We ran DFT (PBEsol) on ordered GaP0.5Sb0.5 (Cm, no. 8) and found that its volumetric mass density is 5.045 g/cc, its average distance from each atom to its closest neighbor is 2.439 Å, its unit-cell edge length a is 15.09 Å, its cell length b is 4.072 Å, its unit-cell parameter c is 7.049 Å and its lattice angle β of the conventional cell is 117.3 °.
When CoPd2Ni2 (R3m) is calculated with DFT (PBEsol), the volume per atom is 12.3 Å3/atom.
When WMoCo3Ni3 (P3m1, no. 156) (2/2 SL) is calculated with revPBE, the calculated bandgap is 0.00 eV.
When FeRuSiP (Pm) (1 + 1 superlattice) is calculated with SevenNet-l3i5 (machine-learned potential), the E_f is -0.59 eV per atom.
We ran DFT (PBEsol) on Cu2ScGaO4 (P-3m1, no. 164) (1/1 SL) (remark: doubtful) and found that its hole effective mass (harmonic mean over directions) is 1.044 m0.
When chromium disulfide (I-42d, no. 122) is calculated with MACE-MPA-0 (machine-learned potential), the volume per atom is 24.0 Å3/atom.
When ordered TaSn0.5Si0.5C2 (P3m1, no. 156) (2/2 SL) is calculated with DFT (PBEsol), the volume per atom is 13.6 Å3/atom.
When CoNiSi2 (Pmm2, no. 25) is calculated with DFT-LDA, the N(E) within ~0.4 eV of EF is 0.433 states/eV per atom and the maximum local spin moment is 0.000 μ_B.
When lead hafnate (P4mm, no. 99) is calculated with DFT (PBE), the hole effective mass (harmonic mean over directions) is 0.562 m0.
When perovskite MgAgF3 is calculated with DFT (PBEsol) (remark: doubtful: it includes the strain energy of another functional's geometry), the E_f is -2.56 eV per atom.
We ran DFT (PBEsol) on ordered Cd0.5Mg0.25Zn0.25Se0.25Te0.75 (Pm, no. 6) (1/1 SL) and found that its me* is 0.08 m0.
We ran r2SCAN+D3(BJ) on a 2D form of ordered GaTe0.5Se0.5 and found that its unit-cell edge length a is 3.916 Å, its average distance from each atom to its closest neighbor is 2.497 Å and its thickness t measured between outermost atomic centres is 4.844 Å.
When a 2D form of bismuth(III) telluride is calculated with r2SCAN+D3(BJ), the ionization potential is 5.57 eV.
We ran DFT-LDA on NbMoSe4 (Cm, no. 8) (remark: doubtful: it includes the strain energy of another functional's geometry) and found that its E_f is -0.79 eV per atom.
We ran DFT (PBEsol) on LiMg (P-6m2, no. 187) (1/1 SL) (remark: doubtful) and found that its average distance from each atom to its closest neighbor is 3.089 Å and its average distance d_avg from Li to the 12 nearest atoms is 3.095 Å.
When Al3Ga3P4As2 (Cm) (1 + 1 superlattice) is calculated with DFT (PBEsol), the calculated bandgap is 1.19 eV.
We ran DFT-LDA on a 2D form of molybdenum ditelluride and found that its ionization potential is 5.15 eV.
We ran DFT (r2SCAN) on CaBrCl (F-43m) (1 + 1 superlattice) and found that its volumetric mass density is 3.106 g/cc, its average distance from each atom to its closest neighbor is 2.999 Å, its unit-cell edge length a is 6.927 Å, its average distance d_avg from Cl to the 4 nearest atoms is 2.999 Å and its average distance d_avg from Br to the 4 nearest atoms is 2.999 Å.
When a 2D form of SnZnTe2 (two monolayers stacked with a 180° twist, tellurium over hollow sites) is calculated with HSEsol, the calculated minimum direct energy gap is 1.145 eV.
We ran DFT (PBE) on PbSiC2 (P63mc, no. 186) and found that its volume per atom is 14.3 Å3/atom.
When YScAlInN4 (Pm, no. 6) (2/2 SL) is calculated with MACE-MPA-0 (machine-learned potential), the volume per atom is 12.5 Å3/atom.
We ran DFT (r2SCAN) on RbNaLi2Se4 (P-6m2) (1 + 1 superlattice) (remark: doubtful: it includes the strain energy of another functional's geometry) and found that its E_f is -0.85 eV per atom.
We ran r2SCAN+rVV10 on ordered MoSTe0.5Se0.5 (R3m, no. 160) (1/1 SL) and found that its bulk modulus is 53 GPa.
We ran DFT (PBEsol) on sodium niobium oxide (Amm2, no. 38) and found that its calculated bandgap is 2.15 eV. In the lab, NaNbO3 (Pbcm) shows a band gap of 3.48 eV.